{"compound": "copper indium telluride CuInTe2", "space_group": "Pmn21", "method": "r2SCAN meta-GGA", "lattice constant a [Å]": 4.425, "lattice constant b [Å]": 8.861, "lattice constant c [Å]": 6.212, "density [g/cm³]": 5.911, "mean distance to the nearest neighbour [Å]": 2.633, "mean distance from Cu to its 4 nearest neighbours [Å]": 2.592, "experiment": "CuInTe2 (chalcopyrite, I-42d): density 6.1 g/cm³"}
{"compound": "Sb3Te2", "space_group": "R-3m", "method": "r2SCAN meta-GGA", "lattice constant a [Å]": 4.228, "lattice constant c [Å]": 31.26, "density [g/cm³]": 6.387, "mean distance to the nearest neighbour [Å]": 2.999, "mean distance from Te to its 6 nearest neighbours [Å]": 3.304}